First-principles data

Q: What does r2SCAN shifted to the HSE06 gap give for CsK3Sb2O5 (Cm)?
A: The n (λ = 589 nm, E at 15° to a) is 1.78, the index of refraction for b-polarized light (589 nm) is 1.86 and the n (λ = 589 nm, E at 24° to c) is 1.86.